Relaxed structures from a DFT study of the ligand transfer F* + Al(NMe2)3 → NMe2* + AlF(NMe2)2, which hands NMe2 to a top La atom (originally bonded to 9 F) on LaF3(0001)

They can include metastable forms and reference structures, such as a clean host or a free molecule. Learned potentials proposed many of the starting structures, and made any amorphous part.

A slab (AlC6F81H18La27N3), relaxed in r2SCAN+rVV10 with the first 24 atoms held:
136
Lattice="12.3864 0 0 6.1932 10.727 0 0 0 27.5" pbc="T T F"
F 9.851 0.834 6.003
F 6.738 0.966 6.004
F 1.99 1.778 6.003
F 3.66 4.408 6.004
F 12.938 4.535 6
F 8.18 5.353 6.004
F 9.845 7.982 6
F 6.738 8.114 6.003
F 14.376 8.937 6
F 10.323 3.577 6.57
F 16.513 7.152 6.57
F 10.322 10.725 6.57
F 0 0 7.025
F 6.193 3.575 7.03
F 12.386 7.151 7.018
La 8.314 2.275 7.205
La 4.007 2.389 7.205
La 12.455 2.486 7.204
La 14.505 5.848 7.205
La 10.198 5.968 7.205
La 6.259 6.062 7.205
La 8.312 9.424 7.204
La 16.392 9.543 7.204
La 12.455 9.638 7.205
F 8.255 0.001 8.025
F 2.068 3.576 8.025
F 8.255 7.151 8.023
F 2.284 0.911 8.438
F 5.842 1.133 8.398
F 10.456 1.532 8.411
F 8.493 4.482 8.408
F 12.035 4.715 8.416
F 4.258 5.11 8.392
F 14.663 8.063 8.405
F 5.839 8.291 8.406
F 10.456 8.678 8.412
F 8.081 2.18 9.603
F 12.663 2.335 9.621
F 4.067 2.653 9.595
F 14.276 5.747 9.605
F 6.463 5.89 9.587
F 10.223 6.224 9.603
F 8.083 9.311 9.613
F 12.654 9.489 9.614
F 16.416 9.8 9.601
F 4.111 0.002 10.343
F 4.131 7.156 10.329
F 10.341 3.572 10.364
La 6.177 1.145 10.806
La 4.114 4.805 10.799
La 8.308 4.768 10.83
La 6.189 8.298 10.83
La 14.496 8.345 10.829
La 10.283 8.383 10.849
La 2.083 1.182 10.902
La 10.306 1.229 10.851
La 12.39 4.71 10.858
F 6.198 3.568 11.012
F 12.386 7.153 11.013
F 6.187 10.71 10.998
F 2.092 3.568 11.283
F 8.264 7.143 11.264
F 14.444 10.722 11.261
F 4.169 2.051 12.035
F 10.372 5.652 12.049
F 5.943 6.072 12.011
F 14.688 6.127 12.048
F 16.569 9.231 12.048
F 12.168 2.444 12.1
F 8.501 2.588 12.055
F 8.487 9.732 12.089
F 12.066 9.67 12.073
F 10.178 0.867 13.237
F 6.443 1.34 13.237
F 4.223 4.474 13.203
F 6.507 8.408 13.246
F 12.647 4.922 13.272
F 8.057 4.961 13.262
F 10.269 8.046 13.292
F 14.202 8.518 13.254
F 1.893 1.354 13.42
F 16.497 7.149 13.625
F 10.372 3.539 13.704
F 4.078 0.003 13.791
La 4.232 2.321 14.386
La 10.308 5.829 14.443
La 6.09 6.014 14.404
La 16.481 9.423 14.44
La 8.4 2.399 14.459
La 14.548 6.04 14.451
La 12.265 9.605 14.464
La 12.346 2.482 14.611
La 8.297 9.514 14.587
F 12.373 0.011 14.742
F 2.147 3.61 14.785
F 6.251 3.588 14.857
F 12.388 7.176 14.864
F 14.424 10.695 14.937
F 8.258 7.11 14.985
F 4.143 5.339 15.631
F 5.647 7.995 15.587
F 5.731 0.948 15.66
F 10.32 1.68 15.673
F 8.835 4.394 15.687
F 11.858 4.571 15.697
F 14.994 8.028 15.687
F 10.36 8.964 15.735
F 2.823 0.998 15.946
H 17.849 10.445 17.07
H 2.582 3.515 17.187
N 7.498 9.875 17.237
N 13.197 2.322 17.338
H 13.449 4.432 17.258
Al 1.993 0.877 17.514
C 13.974 3.547 17.634
H 5.721 8.786 17.641
H 7.866 7.85 17.741
H 9.306 8.883 17.747
C 6.099 9.807 17.69
H 4.739 0.052 17.774
H 11.391 3.32 17.814
H 11.301 1.569 17.938
C 8.244 8.85 17.99
C 11.947 2.424 18.111
H 14.109 3.682 18.714
H 5.988 10.149 18.731
C 4.528 0.452 18.768
N 3.212 1.05 18.816
H 5.315 1.19 18.992
H 8.143 8.983 19.077
H 12.143 2.503 19.19
H 10.833 10.359 19.497
C 2.929 1.602 20.121
H 1.907 1.987 20.174
H 3.607 2.431 20.377
H 3.032 0.848 20.918

A slab (AlC6F81H18La27N3), relaxed in r2SCAN+rVV10 with the first 24 atoms held:
136
Lattice="12.3864 0 0 6.1932 10.727 0 0 0 27.5" pbc="T T F"
F 9.851 0.834 6.003
F 6.738 0.966 6.004
F 1.99 1.778 6.003
F 3.66 4.408 6.004
F 12.938 4.535 6
F 8.18 5.353 6.004
F 9.845 7.982 6
F 6.738 8.114 6.003
F 14.376 8.937 6
F 10.323 3.577 6.57
F 16.513 7.152 6.57
F 10.322 10.725 6.57
F 0 0 7.025
F 6.193 3.575 7.03
F 12.386 7.151 7.018
La 8.314 2.275 7.205
La 4.007 2.389 7.205
La 12.455 2.486 7.204
La 14.505 5.848 7.205
La 10.198 5.968 7.205
La 6.259 6.062 7.205
La 8.312 9.424 7.204
La 16.392 9.543 7.204
La 12.455 9.638 7.205
F 14.448 3.585 8.008
F 8.267 7.151 8.01
F 14.445 10.72 8.01
F 2.253 0.896 8.407
F 10.479 1.503 8.407
F 8.48 4.47 8.427
F 12.015 4.718 8.41
F 4.271 5.1 8.423
F 14.67 8.05 8.392
F 5.849 8.33 8.395
F 10.463 8.673 8.398
F 5.84 1.157 8.451
F 8.162 2.093 9.618
F 12.659 2.405 9.614
F 3.916 2.621 9.6
F 14.256 5.766 9.601
F 6.5 6.018 9.589
F 10.24 6.208 9.619
F 8.144 9.29 9.619
F 12.648 9.459 9.61
F 16.358 9.757 9.603
F 4.137 0.042 10.392
F 10.289 3.546 10.432
F 4.149 7.131 10.38
F 6.182 3.588 10.615
La 2.103 1.235 10.84
La 10.269 1.184 10.838
La 12.346 4.719 10.837
La 4.083 4.758 10.838
La 6.203 8.291 10.804
La 14.502 8.325 10.802
La 10.29 8.399 10.809
F 6.203 10.719 10.795
La 6.211 1.192 10.901
La 8.273 4.78 10.857
F 12.377 7.156 11.029
F 14.422 3.605 11.249
F 8.293 7.156 11.24
F 14.419 10.679 11.28
F 5.934 5.87 12.041
F 14.675 6.159 12.039
F 4.34 2.225 12.077
F 12.083 2.372 12.088
F 8.202 2.627 12.107
F 10.42 5.626 12.087
F 16.655 9.291 12.056
F 12.034 9.659 12.063
F 8.471 9.826 12.109
F 9.913 0.87 13.184
F 2.015 1.757 13.21
F 6.696 8.166 13.153
F 14.203 8.491 13.234
F 3.945 4.498 13.309
F 12.702 4.773 13.299
F 8.123 5.128 13.266
F 10.238 8.054 13.273
F 6.401 1.173 13.48
F 4.207 7.239 13.638
F 10.303 3.454 13.749
F 4.049 0.065 13.873
F 6.205 10.723 14.133
La 6.168 6.084 14.43
La 14.61 6.062 14.42
La 12.215 9.484 14.398
La 12.42 2.452 14.483
La 10.284 5.757 14.474
La 8.3 9.483 14.497
La 16.461 9.522 14.453
La 8.363 2.302 14.61
La 4.06 2.38 14.579
F 6.206 3.585 14.674
F 12.378 7.085 14.821
F 14.333 10.603 14.957
F 14.47 3.696 15.148
F 8.298 7.102 15.115
F 2.135 0.902 15.607
F 10.534 1.384 15.577
F 4.205 5.567 15.632
F 5.89 8.368 15.552
F 8.716 4.417 15.675
F 11.753 4.386 15.744
F 15.006 8.036 15.676
F 10.314 8.889 15.709
F 5.564 0.607 15.999
H 6.209 4.392 17.129
N 4.754 2.86 17.216
H 14.142 10.328 17.311
H 9.489 0.477 17.359
N 7.775 1.735 17.36
Al 5.933 1.421 17.527
H 3.001 1.721 17.602
C 8.457 0.471 17.725
H 2.788 3.474 17.716
C 5.345 4.103 17.733
H 4.624 4.921 17.711
H 9.525 2.843 17.807
H 10.113 10.099 17.843
C 3.478 2.648 17.926
H 8.04 3.777 17.893
C 8.468 2.802 18.099
H 8.495 0.341 18.813
H 5.691 3.993 18.774
C 10.535 10.168 18.848
N 5.484 0.325 18.873
H 3.615 2.588 19.014
H 10.81 9.144 19.148
H 8.442 2.627 19.185
H 9.735 10.498 19.533
C 6.076 0.388 20.188
H 6.899 1.107 20.218
H 12.671 10.14 20.51
H 5.347 0.699 20.954

A slab (AlC6F81H18La27N3), relaxed in r2SCAN+rVV10 with the first 24 atoms held:
136
Lattice="12.3864 0 0 6.1932 10.727 0 0 0 27.5" pbc="T T F"
F 9.851 0.834 6.003
F 6.738 0.966 6.004
F 1.99 1.778 6.003
F 3.66 4.408 6.004
F 12.938 4.535 6
F 8.18 5.353 6.004
F 9.845 7.982 6
F 6.738 8.114 6.003
F 14.376 8.937 6
F 10.323 3.577 6.57
F 16.513 7.152 6.57
F 10.322 10.725 6.57
F 0 0 7.025
F 6.193 3.575 7.03
F 12.386 7.151 7.018
La 8.314 2.275 7.205
La 4.007 2.389 7.205
La 12.455 2.486 7.204
La 14.505 5.848 7.205
La 10.198 5.968 7.205
La 6.259 6.062 7.205
La 8.312 9.424 7.204
La 16.392 9.543 7.204
La 12.455 9.638 7.205
F 2.066 3.576 8.025
F 8.257 7.151 8.026
F 14.451 10.725 8.025
F 2.29 0.908 8.412
F 5.838 1.136 8.432
F 10.453 1.523 8.409
F 8.485 4.485 8.411
F 12.025 4.711 8.405
F 4.258 5.105 8.411
F 14.676 8.063 8.395
F 5.841 8.296 8.409
F 10.451 8.671 8.397
F 8.073 2.169 9.608
F 12.659 2.335 9.603
F 4.033 2.649 9.609
F 14.255 5.763 9.595
F 6.469 5.912 9.602
F 10.235 6.216 9.605
F 8.086 9.321 9.616
F 12.651 9.462 9.603
F 16.418 9.791 9.604
F 4.135 0.009 10.335
F 4.134 7.149 10.339
F 10.308 3.566 10.357
La 10.287 1.215 10.836
La 12.358 4.727 10.834
La 4.097 4.794 10.837
La 8.296 4.777 10.839
La 6.176 8.304 10.84
La 14.495 8.341 10.809
La 10.292 8.384 10.818
La 2.119 1.206 10.855
La 6.167 1.172 10.882
F 6.189 3.586 11.004
F 12.382 7.155 11.023
F 6.198 10.724 11.007
F 14.443 3.582 11.264
F 8.257 7.157 11.27
F 14.435 10.716 11.275
F 12.097 2.49 12.05
F 14.688 6.135 12.029
F 4.184 2.08 12.077
F 8.435 2.544 12.061
F 10.354 5.654 12.056
F 5.919 6.065 12.053
F 16.55 9.25 12.056
F 8.538 9.741 12.085
F 12.078 9.678 12.052
F 12.646 4.885 13.25
F 10.334 8.041 13.23
F 14.175 8.465 13.221
F 10.274 0.899 13.252
F 1.814 1.391 13.262
F 4.077 4.476 13.261
F 8.022 4.947 13.26
F 6.481 8.462 13.254
F 6.43 1.271 13.407
F 16.52 7.17 13.642
F 10.313 3.567 13.652
F 4.145 0.035 13.812
La 14.552 6.024 14.421
La 12.288 9.508 14.417
La 8.386 2.427 14.462
La 12.282 2.444 14.454
La 10.297 5.836 14.468
La 6.095 6.033 14.451
La 16.507 9.422 14.466
La 8.369 9.583 14.494
La 4.079 2.353 14.596
F 6.21 3.564 14.84
F 18.571 10.715 14.844
F 14.406 3.61 14.923
F 8.246 7.141 14.92
F 12.389 7.11 14.859
F 14.427 10.689 14.886
F 4.112 5.404 15.629
F 14.943 8.044 15.643
F 10.349 8.819 15.629
F 2.502 0.892 15.672
F 10.341 1.754 15.668
F 8.771 4.445 15.678
F 11.814 4.451 15.672
F 5.656 8.043 15.67
F 5.608 0.669 15.974
H 7.85 1.209 16.919
N 4.309 2.617 17.285
H 6.284 3.423 17.331
H 2.221 2.347 17.483
H 4.984 4.616 17.513
H 8.425 9.375 17.502
H 2.765 4.026 17.62
Al 5.023 0.898 17.685
C 5.301 3.602 17.77
C 3.013 2.987 17.868
H 2.014 0.35 17.968
C 7.874 1.287 18.011
H 10.507 8.245 18.145
C 8.717 10.157 18.243
H 8.693 0.623 18.334
H 8.178 2.314 18.283
N 10.14 10.324 18.317
N 6.607 0.889 18.559
C 10.754 9.098 18.798
H 11.84 9.194 18.832
H 5.421 3.552 18.861
H 3.013 2.906 18.965
H 8.302 9.808 19.2
H 10.404 8.843 19.81
C 6.664 0.825 20.004
H 7.404 0.086 20.349
H 5.693 0.534 20.413
H 6.943 1.79 20.457

A slab (C2F80H6La27N), relaxed in r2SCAN+rVV10 with the first 24 atoms held:
116
Lattice="12.3864 0 0 6.1932 10.727 0 0 0 27.5" pbc="T T F"
F 9.851 0.834 6.003
F 6.738 0.966 6.004
F 1.99 1.778 6.003
F 3.66 4.408 6.004
F 12.938 4.535 6
F 8.18 5.353 6.004
F 9.845 7.982 6
F 6.738 8.114 6.003
F 14.376 8.937 6
F 10.323 3.577 6.57
F 16.513 7.152 6.57
F 10.322 10.725 6.57
F 0 0 7.025
F 6.193 3.575 7.03
F 12.386 7.151 7.018
La 8.314 2.275 7.205
La 4.007 2.389 7.205
La 12.455 2.486 7.204
La 14.505 5.848 7.205
La 10.198 5.968 7.205
La 6.259 6.062 7.205
La 8.312 9.424 7.204
La 16.392 9.543 7.204
La 12.455 9.638 7.205
F 14.449 3.587 8.004
F 8.266 7.147 8.007
F 14.442 10.719 8.008
F 2.245 0.899 8.413
F 5.835 1.152 8.434
F 10.485 1.502 8.395
F 8.482 4.473 8.427
F 12.023 4.729 8.415
F 4.273 5.101 8.416
F 14.653 8.049 8.41
F 5.851 8.328 8.39
F 10.475 8.676 8.411
F 8.167 2.09 9.59
F 12.661 2.422 9.61
F 3.919 2.625 9.593
F 14.277 5.749 9.624
F 6.495 6.013 9.583
F 10.239 6.212 9.624
F 8.156 9.275 9.615
F 12.64 9.488 9.649
F 16.356 9.755 9.594
F 4.121 0.042 10.392
F 10.303 3.553 10.438
F 4.157 7.134 10.377
F 6.191 3.576 10.626
F 6.204 10.712 10.706
La 10.296 1.185 10.804
La 4.094 4.771 10.823
La 8.282 4.802 10.839
La 6.213 8.297 10.793
La 14.512 8.333 10.846
La 2.086 1.235 10.85
La 6.211 1.158 10.852
La 12.36 4.723 10.854
La 10.305 8.407 10.857
F 12.393 7.163 11.036
F 8.3 7.152 11.236
F 14.427 10.692 11.249
F 14.443 3.608 11.281
F 4.334 2.215 12.047
F 8.239 2.629 12.037
F 5.972 5.857 12.027
F 16.654 9.263 12.047
F 12.145 2.333 12.074
F 10.423 5.647 12.094
F 14.708 6.192 12.088
F 8.447 9.822 12.107
F 11.99 9.702 12.152
F 9.841 0.87 13.12
F 6.72 8.088 13.126
F 2.066 1.704 13.248
F 4.036 4.549 13.295
F 12.744 4.808 13.291
F 8.142 5.003 13.31
F 10.182 8.042 13.308
F 14.231 8.592 13.285
F 6.389 1.25 13.416
F 10.387 3.463 13.675
F 4.203 7.236 13.708
F 18.492 10.67 13.825
F 3.969 0.071 13.976
La 8.409 2.388 14.416
La 6.155 6.074 14.425
La 16.412 9.559 14.447
La 4.187 2.38 14.451
La 12.465 2.378 14.502
La 10.345 5.761 14.486
La 14.62 6.044 14.482
La 8.184 9.441 14.503
La 12.17 9.617 14.569
F 6.251 3.629 14.706
F 12.393 7.137 14.855
F 14.326 10.701 15.036
F 2.174 3.636 15.128
F 8.284 7.022 15.123
F 10.5 1.323 15.508
F 5.945 8.458 15.505
F 1.535 0.761 15.66
F 8.891 4.278 15.723
F 11.857 4.394 15.704
F 4.272 5.461 15.707
F 15.032 8.015 15.719
F 10.231 8.902 15.76
N 5.528 0.945 16.19
H 3.487 0.471 16.516
H 7.573 1.29 16.67
C 4.316 0.992 16.989
C 6.569 1.576 16.998
H 6.5 2.678 17.036
H 3.967 2.036 17.198
H 4.438 0.544 17.985
H 6.529 1.239 18.044
